DFT results

the gas-phase oxidative addition RhCl(CO)2 + SiHCl3 → RhH(SiCl3)Cl(CO)2 was studied in ωB97X-D3(BJ), where its Hirshfeld charge on the Rh in the first reactant equals 0.27 e, its Si-H distance (reacting bond in the second reactant) equals 1.47 Å, its Si-H Mayer bond order (reacting bond in the second reactant) equals 0.94 and its Hirshfeld charge on the Si in the second reactant equals 0.35 e. the gas-phase oxidative addition Rh(C2H4)Cp + HF → RhH(C2H4)CpF was studied in ωB97X-D3(BJ), where its Hirshfeld charge on the Rh in the first reactant equals 0.31 e, its F-H distance (reacting bond in the second reactant) equals 0.93 Å, its F-H Mayer bond order (reacting bond in the second reactant) equals 0.97 and its Hirshfeld charge on the F in the second reactant equals -0.22 e.